r2SCAN run on niobium subnitride (space group P-31m, no. 162), oxygen trapped by the niobium vacancy, O with 5 Nb and 2 N neighbors, incl. Nb vacancy formation, μ_O from H2O with H2 as product, μ_Nb from pure Nb (remark: not checked against measurements) finished: E_sol (no ZPE) = 1.53 eV, zero-point-corrected energy of solution ΔE_sol = 1.31 eV
r2SCAN run on hexagonal germanium(IV) oxide, pair made of nitrogen incorporated on the oxygen sublattice and phosphorus incorporated on the germanium sublattice, ground-state structure at each charge state q (remark: the pair may not be bound; the supercell may bias an open shell's anisotropy; not checked against measurements) finished: rate of change of the formation energy with equibiaxial tensile strain in (001), charge +1, Fermi level at the top of the valence band = 33 meV/%, strain sensitivity of the defect formation energy under [100] uniaxial tensile stress, signed minimum over orientations (q = +1, Fermi level at VBM) = 2 meV/%, maximum strain derivative of the defect formation energy over orientations, uniaxial tension along [100], charge state +1, Fermi level at the VBM = 25 meV/%
DD-PBE0 on HSE06 geometries run on aluminium nitride, pair made of titanium incorporated on the aluminum sublattice and zirconium incorporated on the aluminum sublattice, charge +1, spin 1/2, about Cs symmetry, nucleus: Ti with 4 N at 1.94 to 2.07 Å, part of the defect and with the most spin (remark: not checked against measurements) finished: ⁴⁷Ti quadrupolar coupling constant = -29.7 MHz
LAK on r²SCAN geometries run on GaN (P63mc) with Cl on 6.25% of the N sites (2.7×10²¹ cm⁻³), periodic array of neutral dopants, at the undoped r2SCAN lattice, no spin-orbit coupling (remark: not checked against measurements; the structure may be peculiar to so small a cell; one dopant per cell can't show mixed charge states) finished: no. of free carriers per dopant (host conduction or valence band) = 0.00